PBEsol gives potassium substituting for barium (K_Ba) (site 3 of 3) in hexagonal Ba4 Nb2 O9 in P6₃/m, hexagonal (1 out of 8) (remark: doubtful) a substitution energy of 4.28 eV.